Calculated properties

When Ru (+2% uniaxial strain along [1-100], other dimensions held) is calculated with AM05, the density of states within about 0.2 eV of the Fermi level is 0.788 states/eV per atom, the mean Fermi velocity is 6.571 10⁵ m/s, the energy relative to the unstrained cell is 9.964 meV/atom and the uniaxial stress, positive in tension is 12.00 GPa. When AsLuScTe [No. 160] is calculated with HISS, the density of states within about 0.2 eV of the Fermi level is 0.406 states/eV per atom and the mean Fermi velocity is 4.718 10⁵ m/s.